compound & symmetry & case & method & density of states within about 0.2 eV of the Fermi level [states/eV per atom] & mean Fermi velocity [10⁵ m/s] \\
\hline
Zn2AgAl & F-43m & on the lattice of Li2AgAl & SCAN & 0.342 & 11.46 \\